Ba2LaNbO6 (C2/m); HSE06; shortest Nb–neighbor distance in the first coordination shell: 1.995 angstrom; longest Nb bond length in the first coordination shell: 1.995 angstrom
monoclinic CaCdNb4O12 (C2/m); HSE06; shortest Nb–neighbor distance in the first coordination shell: 1.960 angstrom; longest Nb bond length in the first coordination shell: 1.991 angstrom
monoclinic TaNb3As4Se4 (C2); r2SCAN; shortest Nb–neighbor distance in the first coordination shell: 2.679 angstrom; longest Nb bond length in the first coordination shell: 2.991 angstrom
monoclinic NbMoW5 (Cm); r2SCAN; shortest Nb–neighbor distance in the first coordination shell: 2.763 angstrom; longest Nb bond length in the first coordination shell: 2.781 angstrom
monoclinic NbSn2S6 (C2/m); r2SCAN+D3(BJ); shortest Nb–neighbor distance in the first coordination shell: 2.470 angstrom; longest Nb bond length in the first coordination shell: 2.499 angstrom
NbTa3C2 (C2/m); r2SCAN; shortest Nb–neighbor distance in the first coordination shell: 2.195 angstrom; longest Nb bond length in the first coordination shell: 2.195 angstrom
fergusonite lanthanum niobate (C2/c); HSE06; shortest Nb–neighbor distance in the first coordination shell: 1.839 angstrom; longest Nb bond length in the first coordination shell: 1.889 angstrom
monoclinic Nb3TaVN5 (Cm); r2SCAN; shortest Nb–neighbor distance in the first coordination shell: 2.120 angstrom; longest Nb bond length in the first coordination shell: 2.257 angstrom
CuNbO3 (P21/c), +1.6% biaxial strain in the (100) plane; r2SCAN (remark: doubtful: two programs disagree under PBEsol); shortest Nb–neighbor distance in the first coordination shell: 1.881 angstrom; longest Nb bond length in the first coordination shell: 2.229 angstrom
monoclinic Nb2Co7 (C2/m); PBEsol; shortest Nb–neighbor distance in the first coordination shell: 2.630 angstrom
Nb6InGa (Pm-3), +2.4% uniaxial strain along [111]; r2SCAN (remark: doubtful: the cells may differ in a second way, such as a distortion that only some of them made, so their differences needn't come from the stated change); shortest Nb–neighbor distance in the first coordination shell: 2.550 angstrom; longest Nb bond length in the first coordination shell: 3.295 angstrom
monoclinic ScNb2O6 (P2_1); r2SCAN; shortest Nb–neighbor distance in the first coordination shell: 1.928 angstrom; longest Nb bond length in the first coordination shell: 2.085 angstrom
monoclinic Rb2NbBr2I4 (C2/m); r2SCAN; shortest Nb–neighbor distance in the first coordination shell: 2.545 angstrom; longest Nb bond length in the first coordination shell: 2.831 angstrom